Computed values

bare TiN(100), MoCl5 adsorbed on a full inhibitor layer of benzaldehyde (bound by benzaldehyde → benzaldehyde*; 2.2 per nm²), 1.78 nm² cell
functional: optB88-vdW//r2SCAN+rVV10
remark: not checked against measurements
molecular adsorption energy (negative if bound): -3.83 eV

amorphous Si3N4 with 4.3 NH2 and 4.3 NH per nm², carrying the product of Ru(PhEt)(Et-chd) → Ru(PhEt)* + Et-chd, H2 adsorbed, 1.16 nm² supercell
functional: optB88-vdW//r2SCAN+rVV10
remark: not checked against measurements; includes a rearrangement of the surface; one patch of a glass that a learned potential made; the precursor's own reaction is doubtful; the reference surface relaxed to a lower form; the slab has a lower form
molecular adsorption energy (negative if bound): 0.00 eV

clean Ru(0001), HfCl4 adsorbed on a full inhibitor layer of p-toluidine (bound by toluidine → C7H8N* + ½ H2; 1.9 per nm²), 1.57 nm² supercell
functional: rev-vdW-DF2//r2SCAN+rVV10
remark: not checked against measurements
molecular adsorption energy (negative if bound): -0.87 eV

hydroxylated monoclinic ZrO2(-111), with 4.5 bridging OH per nm², carrying the product of O-H* + Mo(MeCp)(CO)2(NO) → O-Mo(CO)2(NO)* + MeCpH, H2 adsorbed, 1.33 nm² cell
functional: HSE06-D3(BJ)//r2SCAN+rVV10
remark: not checked against measurements; the reference surface relaxed to a lower form
molecular adsorption energy (negative if bound): -0.10 eV

OH-terminated a-Ta2O5 (4.7 groups/nm²) following O–H* + Mo[NC(CH3)3]2[N(CH3)2]2(g) → O–Mo[NC(CH3)3]2[N(CH3)2]* + HN(CH3)2(g), H2 adsorbed, 1.27 nm² supercell
functional: HSE06-D3(BJ)//r2SCAN+rVV10
remark: not checked against measurements; one patch of a glass that a learned potential made; the reference surface relaxed to a lower form; the slab has a lower form
molecular adsorption energy (negative if bound): -0.08 eV

amorphous SiO2 with a surface F density of 4.1 nm⁻², (1-ethyl-1,4-cyclohexadiene)(ethylbenzene)ruthenium adsorbed, 1.45 nm² supercell
functional: r2SCAN+rVV10
remark: not checked against measurements; crowded by its periodic images; one patch of a glass that a learned potential made; the slab has a lower form
molecular adsorption energy (negative if bound): -0.83 eV

Ge(100)-(2×1):H with one H per dimer atom, HfCl4 adsorbed, 1.28 nm² supercell
functional: HSE06-D3(BJ)//r2SCAN+rVV10
remark: not checked against measurements
molecular adsorption energy (negative if bound): -0.79 eV

clean Cu(111), TiI4 adsorbed, 0.88 nm² supercell
functional: optB88-vdW//r2SCAN+rVV10
remark: not checked against measurements
molecular adsorption energy (negative if bound): -2.21 eV

amorphous WO3 with 4.1 OH per nm² (a model of tungsten's native oxide), carrying the product of O-H* + Mo(NMe2)4 → O-Mo(NMe2)3* + HNMe2, H2 adsorbed, 1.46 nm² supercell
functional: optB88-vdW//r2SCAN+rVV10
remark: not checked against measurements; one patch of a glass that a learned potential made; the precursor's own reaction is doubtful
molecular adsorption energy (negative if bound): -0.10 eV

clean Mo(110), Si(NCO)4 adsorbed on a full inhibitor layer of aniline (bound by aniline → C6H6N* + ½ H2; 2.6 per nm²), 1.54 nm² supercell
functional: r2SCAN+rVV10
remark: not checked against measurements
molecular adsorption energy (negative if bound): -0.79 eV

(2×1)-reconstructed Si(100) with each dimer capped by one NH2 and one H (NH2 groups all on the same side of the row), HfCl4 adsorbed on a full inhibitor layer of butanethiol (bound by BuSH + NH2* → C4H9S* + NH3; 3.4 per nm²), 1.18 nm² supercell
functional: optB88-vdW//r2SCAN+rVV10
remark: not checked against measurements
molecular adsorption energy (negative if bound): -0.99 eV

clean W(110), triisobutylaluminium adsorbed on a full inhibitor layer of butanethiol (bound by BuSH → C4H9S* + ½ H2; 6.1 per nm²), 1.48 nm² supercell
functional: rev-vdW-DF2//r2SCAN+rVV10
remark: not checked against measurements
molecular adsorption energy (negative if bound): -0.49 eV